DFT results

With r2SCAN, we obtain for the Hg_Ga defect in BaGaAl in No. 129 (1 of 8 replaced) a mean distance from the doped site to its 4 nearest neighbours of 2.819 Å.
Calculations on the neutral v_Mn defect in MnAu₂Al in No. 123 (32-atom supercell, elemental reference states) with HSE06 (remark: not the ground state; doubtful: it includes the strain energy of another functional's geometry) yield a formation energy of 0.81 eV.
With PBEsol, we obtain for CsPbTlBr6 in P312 a mean electron effective mass of 1.21 electron masses.
With HSE06, we obtain for a neutral Br vacancy in NaO2Br in P21/c (32-atom cell) (remark: doubtful) a calculated widest gap near the Fermi level of 1.175 eV, a net spin moment of the cell of 0.000 μB and a largest spin moment on one atom of 0.000 μB.
Calculations on the (112̄0) facet of Sc₄IrCoNi₂ in No. 166 (4.4 Å thick) with BLYP (remark: doubtful: it includes the strain energy of another functional's geometry) yield a surface energy of 1.20 J/m².
Calculations on the (112̄0) facet of Ca₂Cu₂AsSb in No. 187 (8.6 Å thick) with r2SCAN yield a surface energy of 0.95 J/m².
Calculations on CaMgCu in No. 14 with WC yield a density of states within about 0.4 eV of the Fermi level of 0.569 states/eV per atom.
Calculations on the (100) surface of ZrCuGeAs in P4/nmm (9.2 Å film) with HSE06 yield a density of states within about 0.2 eV of the Fermi level of 0.290 states/eV per atom.
With PBEsol+D3(BJ), we obtain for Li₄CaSb₂ in No. 166 a calculated band gap of 0.66 eV.
Calculations on VRuCoGa in No. 99 with PBEsol yield a lattice constant a of 2.958 Å, a lattice constant c of 5.676 Å, a density of 9.382 g/cm³, a mean distance to the nearest neighbour of 2.497 Å and a shortest distance between two atoms of 2.484 Å.
Calculations on a sheet of SnSeS with LDA (VWN) (remark: doubtful: it includes the strain energy of another functional's geometry) yield an energy of mixing from SnS2 and SnSe2 as such sheets of 5.488 meV/atom.
Calculations on Ca substituting for Zr in Ruddlesden-Popper Ba2ZrO4 in I4/mmm (1 in 5) with r2SCAN yield a lattice constant a of 4.246 Å, a lattice constant c of 13.39 Å, a mean distance from the doped site to its 6 nearest neighbours of 2.257 Å and a change in volume per atom of 1.808 %.